First-principles data

Formula & Space group & Functional & Cs-site V$_{zz}$ [×10²¹ V/m²] & Asymmetry parameter of the electric field gradient at Cs & Cs NQCC (absolute value) [MHz] & max. NQR freq. (Cs) [MHz] & La-site V$_{zz}$ [×10²¹ V/m²] & Asymmetry parameter of the electric field gradient at La \\
\hline
orthorhombic CsLaCdSe$_{3}$ (cesium lanthanum cadmium selenide) & No. 63 & r2SCAN+rVV10 & 2.72 & 0.34 & 0.226 & 0.048 & 4.75 & 0.92 \\